First-principles data

A gain peak (mostly the Si-H stretch of SiH bonded to three Si; the lower in wavenumber of 2 such) in the infrared difference spectrum (after less before, reacting groups only, field normal to the surface, 20 cm-1 line width) of the step GaCl3(g) → GaCl2* + Cl* (at two bonded surface atoms (bare Si and bare Si)) on otherwise H-covered Si(110) (1.3 nm² cell) was studied in r²SCAN+rVV10 (remark: not checked against measurements; the product may have lower forms), where its IR intensity gain per cell, expressed as a single line of equal peak height equals 5.1 km/mol.
Within r²SCAN+rVV10, a gain peak (mostly the umbrella of CH3 bonded to Al) in the infrared difference spectrum (after less before, reacting groups only, field normal to the surface, 20 cm-1 line width) of the step O-SiMe3* + AlMe3 → O-AlMe2* + SiMe4 (earlier: SiMe3(NMe2) binds at O-H and loses NMe2 as HNMe2) on (0001)-oriented α-Al2O3 with a hydroxylated surface (15.3 bridging OH sites/nm²) (1.4 nm² cell) (remark: not checked against measurements; the product may have lower forms) is found to have an IR intensity gain per cell, expressed as a single line of equal peak height of 33 km/mol.
Within r²SCAN+rVV10, a gain peak (mostly the O-H stretch of weakly hydrogen-bonded OH bonded to Si) in the infrared difference spectrum (after less before, reacting groups only, field normal to the surface, 20 cm-1 line width) of the step Y-O-H* + HfCl4 → Y-O-HfCl3* + HCl (earlier: YCp3 binds at O-H and loses Cp as CpH, then H2O replaces the grafted group's Cp with OH, releasing CpH (twice)) on Q³ α-cristobalite SiO2(101) surface (4.9 SiOH nm⁻²) (1.6 nm² cell) (remark: not checked against measurements; one OH had gained or lost an atom beforehand, which the equation doesn't show; noisy force constants; the product may have lower forms) is found to have an IR intensity gain per cell, expressed as a single line of equal peak height of 110 km/mol.
A gain peak (mostly the antisymmetric N-H stretch of NH2 bonded to two Mo) in the infrared difference spectrum (after less before, reacting groups only, field normal to the surface, 20 cm-1 line width) of the step N2H4 → NH2* + NH2* (N2H4 dissociates at its N-N bond) on bare (110)-oriented Mo (1.1 nm² cell) was studied in r²SCAN+rVV10 (remark: not checked against measurements; the product may have lower forms), where its IR intensity gain per cell, expressed as a single line of equal peak height equals 1.0 km/mol.
A gain peak (mostly the antisymmetric deformation of CH3 bonded to C) in the infrared difference spectrum (after less before, reacting groups only, field normal to the surface, 20 cm-1 line width) of the step N-H* + Si(nPr)(OMe)3 → N-Si(nPr)(OMe)2* + MeOH on β-Si3N4(0001) with 6.0 NH2 and 6.0 NH per nm² (1.5 nm² cell) was studied in r²SCAN+rVV10 (remark: not checked against measurements; the product may have lower forms), where its IR intensity gain per cell, expressed as a single line of equal peak height equals 9.3 km/mol.
Within r²SCAN+rVV10, a gain peak (mostly the O-H stretch of hydrogen-bonded OH bonded to two Zn) in the infrared difference spectrum (after less before, reacting groups only, field normal to the surface, 20 cm-1 line width) of the step O-H* + O-WF5* → (O)2WF4* + HF (earlier: WF6 binds at O-H and loses F as HF) on amorphous InGaZnO4 surface with 6.9 OH groups per nm² (1.2 nm² cell) (remark: not checked against measurements; one small patch, and a learned potential made the glass; the product may have lower forms) is found to have an IR intensity gain per cell, expressed as a single line of equal peak height of 100 km/mol.
A gain peak (mostly the antisymmetric deformation of CH3 bonded to N; the 2nd highest in wavenumber of 3 such) in the infrared difference spectrum (after less before, reacting groups only, field normal to the surface, 20 cm-1 line width) of the step Hf(NMe2)4 → Hf(NMe2)3* + NMe2* on bare (0001)-oriented Ru (1.0 nm² cell) was studied in r²SCAN+rVV10 (remark: not checked against measurements; the product may have lower forms), where its IR intensity gain per cell, expressed as a single line of equal peak height equals 2.5 km/mol.
A gain peak (mostly the bend of NH bonded to two Hf and Si) in the infrared difference spectrum (after less before, reacting groups only, field normal to the surface, 20 cm-1 line width) of the step N-H* + SiMe3(NMe2) → N-SiMe3* + HNMe2 on aminated monoclinic HfO2(001) with surface densities of 3.8 bridging NH2/nm² and 3.8 bridging OH/nm² (1.1 nm² cell) was studied in r²SCAN+rVV10 (remark: not checked against measurements; the product may have lower forms), where its IR intensity gain per cell, expressed as a single line of equal peak height equals 32 km/mol.